First-principles data

Compound, Space group, System, Method, Remark, Result
NbSi2, P6222, "Zn diffusion via vacancies, at a Si lattice site with a paired Si vacancy, rich limits bounded by the pure elements or by spontaneously forming vacancies, no competing compounds included", optB86b-vdW on r²SCAN geometries, the same calculation in r2SCAN missed its lab check; diffusion in real samples may be far faster, "activation energy of diffusion with equilibrium vacancies, Nb-rich 2.39 eV; activation energy of diffusion with equilibrium vacancies, Si-rich 3.19 eV"
Ru2Al3, I4/mmm, "Ga migration by the vacancy mechanism, on Ru's site, paired with a vacancy of Ru, rich limits set by the pure elements or spontaneous vacancies, ignoring other compounds", optB86b-vdW on r²SCAN geometries, the same calculation in r2SCAN missed its lab check; an upper bound; diffusion in real samples may be far faster, "activation energy of diffusion with equilibrium vacancies, Ru-rich 5.15 eV; activation energy of diffusion with equilibrium vacancies, Al-rich 3.48 eV"